1. monoclinic HfO2 in P21/c, La on Hf's site next to interstitial Li, charge +2, spin 1, about C1 symmetry: r2SCAN on HSE06 geometries total spin-up minus spin-down population of the Hf atoms -0.06 electrons, total spin-up minus spin-down population of the La atoms 0.04 electrons, total spin-up minus spin-down population of the Li atoms -0.01 electrons, total spin-up minus spin-down population of the O atoms 2.02 electrons
2. Si(100)-(2×1) with coadsorbed NH₂ and H (one pair per dimer, all NH₂ along one edge of the dimer row), band of the symmetric Si-N stretch of NH bonded to two Si (mixed with the rock of CH3 bonded to Si; Si-C stretch of CH3 bonded to Si; one mode per cell) at the reacting site after the step N-H* + SiMe3(NMe2) → N-SiMe3* + HNMe2, cell area 1.2 nm²: rev-vdW-DF2 (remark: the product may have lower forms) average length of the bonds undergoing the stretching vibration 1.743 Å
3. PtF₆ adsorbed on the Pt (111) facet: optB88-vdW//rev-vdW-DF2 (remark: the same calculation in rev-vdW-DF2 missed its lab check) E_ads (negative if bound) -3.43 eV, formation energy w.r.t. Pt(s) + HF(g) + H₂(g) 4.83 eV
4. β-Ga2O3 in C2/m, N on O's site next to a vacancy of Ga, on the Ga site with 4 O neighbours at a mean 1.84 Å and the O site with 3 Ga neighbours at a mean 1.87 Å, net spin 1 μB at charge +1 and 2 μB at charge 0, in a metastable form at charge +1: DD-r2SCAN (remark: it has rearranged away from the named sites; the same atoms are lower as another defect; one charge is never the lowest (negative U)) mass-weighted atomic displacement between the relaxed +1 and 0 charge states 5.55 amu^½ Å, largest single-atom relaxation between charge states +1 and 0 0.83 Å
5. PF₃* on Al/Rh-terminated RhAl(110) precovered with 5.9 Al(CH₃)/nm², surface cell area 1.01 nm²: rev-vdW-DF2 (remark: this method missed its lab check on clean surfaces; the layer rearranges into a higher form than its reference, and a lower one may exist) E_ads (negative if bound) -0.90 eV, ΔE_ads relative to the clean surface (positive = weaker adsorption) 0.84 eV
6. amorphous InGaZnO4 of low density (5.24 g/cm³), H atom (neighbours Ga at 1.53 Å (which has 3 O), Zn at 2.08 Å (3 O); nearest O at 2.12 and 2.71 Å) at an O vacancy with one H 3.9 Å away (charge 0; as H on metal; the missing O was bonded to 1 In, 2 Ga and 1 Zn; the metals nearest to the vacant site are In at 2.0 Å, Zn at 2.3 Å, Zn at 2.4 Å, In at 2.6 Å and Zn at 3.5 Å): HSE06 on r2SCAN geometries (remark: a learned potential made the glass; it may ionize in a larger cell; this form is never the stable one in HSE06) s-projected atomic spin population (PAW sphere) 0.002 electrons
7. cubic calcium fluoride in Fm-3m, Ta interstitial migration, path: the lowest for long-range travel, charge +2: PBEsol (remark: the supercell may bias an open shell's anisotropy; not checked against measurements) lowest eigenvalue of the saddle-point elastic dipole tensor relative to the orientation-averaged ground state (positive for lattice expansion) 1.9 eV, intermediate principal value of the saddle-point elastic dipole tensor relative to the orientation-averaged ground state (positive = expansive) 7.5 eV, highest principal value of the activation elastic dipole tensor (saddle point minus orientation-averaged ground state, positive for expansion) 11.9 eV
8. gas-phase insertion Ti(N(CH3)2)2Cl2 + SiCl2 → Ti(N(CH3)2)2(SiCl3)Cl: ωB97X-D3(BJ) activation entropy at 298 K and 1 bar relative to the separated reactants on the singlet surface -187.5 J/(mol K), zero-point energy correction to the activation enthalpy from separated reactants (singlet pathway) 3.0 kJ mol⁻¹
9. gaseous VCl3(NiPr2), name: trichloro(diisopropylamido)vanadium: B2GP-PLYP-D3(BJ)//ωB97X-D3(BJ) (remark: not checked against measurements) vertical photodetachment energy of the anion 3.71 eV
10. cubic gallium arsenide, pair made of a S dopant on an As site and a Ga vacancy, charge 0, spin 1, about Cs symmetry, nucleus: Ga with 4 As at 2.44 to 2.47 Å, 2.44 Å from the atom with the most spin, mean of 2 alike: HSE06 (remark: the ground state is unsure) net unpaired spin inside the atomic Voronoi polyhedron 0.012 electrons, s-projected spin magnetization within the atom's PAW sphere -0.003 electrons, integrated p spin density inside the atomic PAW sphere 0.003 electrons, d-orbital spin population in the atom's PAW sphere 0.007 electrons
11. one adsorbed Cr atom on an Al(100) substrate: transition-state theory on PBEsol with r2SCAN+rVV10's prefactor (remark: the same calculation in r2SCAN+rVV10 missed its lab check on barriers; the prefactor is assumed, and may be tenfold off) exchange rate per path with a surface atom at 25 °C 2e+10 s⁻¹, exchange rate per path with a surface atom at 100 °C 6e+10 s⁻¹, exchange rate per path with a surface atom at 250 °C 2.1e+11 s⁻¹
12. single-silanol-terminated (101) surface of α-cristobalite SiO₂ with a hydroxyl density of 4.9 nm⁻², etch step (*O)3SiF + HF(g) + H2O(g) → (*O)2SiF2 + *OH + H2O(g) (HF breaking the Si-O back bond, with H2O as the proton's relay; biaxially strained by -2%), 1.57 nm² surface cell: HSE06-D3(BJ)//r2SCAN+rVV10 (remark: r2SCAN+rVV10 missed its lab check on barriers) energy barrier from the adsorbed reactants to the transition state 1.47 eV, energy of the transition state with respect to the infinitely separated reactants 0.21 eV, energy barrier for the back reaction from the adsorbed product complex 0.56 eV
13. Si(OCH₃)₄ + PH₃ → CH₃OSi(OCH₃)(PH₂)OCH₃ + CH₃OH (gas-phase protonolysis): transition-state theory with Eckart tunneling on ωB97M-V//ωB97X-D3(BJ) (remark: this method missed its lab check on rates) log10 of the high-pressure-limit rate constant (cm³ molecule⁻¹ s⁻¹) at 100 °C -43.7, log10 of the high-pressure-limit rate constant (cm³ molecule⁻¹ s⁻¹) at 200 °C -37.3, log10 of the high-pressure-limit rate constant (cm³ molecule⁻¹ s⁻¹) at 300 °C -33.1, log10 of the high-pressure-limit rate constant (cm³ molecule⁻¹ s⁻¹) at 400 °C -30.0
14. single Mg adatom on clean GaN(10-10), no reaction with the surface: PBEsol (remark: the same calculation in r2SCAN+rVV10 missed its lab check; the intact adatom is only metastable) adatom binding energy E_b, free-atom reference (positive = bound) 1.66 eV
15. hexagonal silicon carbide in P6₃mc, Cu on Si's site at the C core of the basal 90° Shockley partial, 4H polytype, Burgers vector 1/3⟨1-100⟩, line along ⟨11-20⟩, glide plane (0001), core structure: glide set, with the single-period reconstruction, one defect per 12.3 Å of line: r²SCAN (remark: this method missed its lab check in Si) binding energy to the dislocation (positive = attractive) for a mid-gap Fermi level, charge state 0 at the core and -1 in the bulk 1.14 eV, segregation energy to the dislocation for charge state +1, sign chosen so that positive means attraction 1.95 eV, segregation energy to the dislocation for charge state 0, sign chosen so that positive means attraction 1.48 eV, segregation energy to the dislocation for charge state -1, sign chosen so that positive means attraction 1.14 eV, segregation energy to the dislocation for charge state -2, sign chosen so that positive means attraction 0.99 eV
16. clean RuAl(110), ordered monolayer of the thiol C11H24S (R-SH → RS* + ½ H2, R = undecyl): r2SCAN+rVV10 on rev-vdW-DF2 geometries (remark: this kind of calculation missed its lab check; r2SCAN+rVV10's magnetism here may be an artefact) most favourable monolayer density in terms of energy per molecule (of 3.19, 3.99 and 5.32) 3.99 molecules/nm²